Calculations on Ga5Cu2Y4 in P2/m with r2SCAN meta-GGA yield an interband ε2 (0.5 eV) of 71, an interband ε2 (0.75 eV) of 47, an interband ε2 (1 eV) of 34, an interband ε2 (1.25 eV) of 24, an interband ε2 (1.5 eV) of 20 and an interband ε2 (2 eV) of 15.